Computed values

r²SCAN run on Si diffusion in fcc Al along the Σ3 (111) symmetric tilt grain boundary with tilt axis [1-10] (remark: this method missed its lab check) finished: ΔE for moving the solute from its most stable bulk Al site to the segregation site (negative = downhill) = -0.03 eV